Crystal, System, Functional, Remark, Quadrupole coupling C_Q of ¹⁷O [MHz]
non-crystalline InGaZnO₄, "O atom (bonded to 1 In, 1 Ga and 2 Zn at 1.92 to 2.18 Å), sample 8, generated by quenching, no defect introduced", r2SCAN with semicore states, such values missed their lab check; a learned potential made the glass, 3.22